DFT results

tetragonal CaIr4Ga4 [P4/mmm] was studied in r2SCAN, where its energy of formation equals -0.6 eV per atom. Within r2SCAN, tetragonal Gd2PdN2 [I4/mmm] is found to have an energy of formation of -1.5 eV per atom. Within r2SCAN, LiCrTe2 [Pnnm] is found to have an energy of formation of -0.7 eV per atom. ErIrSi3 [I4mm] was studied in PBE, where its energy of formation equals -0.8 eV per atom. Within PBE, tetragonal NbIr [P4/mmm] is found to have an energy of formation of -0.5 eV per atom. Within r2SCAN, orthorhombic NiCu2ZnSb2 [Pmm2] is found to have an energy of formation of -0.1 eV per atom. orthorhombic Rb2K7Cl9 [Amm2] was studied in r2SCAN+rVV10, where its energy of formation equals -2.2 eV per atom. Within r2SCAN+rVV10, tetragonal Al2SnTe4 [P4/nbm] is found to have an energy of formation of -0.4 eV per atom.